Computed values

[ωB97M-V//ωB97X-D3(BJ)] gaseous S(NHMe)(NEtMe), name: (ethylmethylamido)(methylamido)sulfur: N 2p character of the orbital vacated on vertical ionization = 55 %, S 3p character of the orbital vacated on vertical ionization = 27 %, H 1s character of the orbital vacated on vertical ionization = 11 %, C 2p character of the orbital vacated on vertical ionization = 4 %, r.m.s. radius of the orbital that loses an electron on vertical ionisation = 1.9 Å
[ωB97M-V//ωB97X-D3(BJ)] gaseous TaCl4(Me-amd), name: tetrachloro(N,N'-dimethylacetamidinato)tantalum: N 2p character of the orbital vacated on vertical ionization = 77 %, H 1s character of the orbital vacated on vertical ionization = 10 %, Cl 3p character of the orbital vacated on vertical ionization = 8 %, r.m.s. radius of the orbital that loses an electron on vertical ionisation = 1.9 Å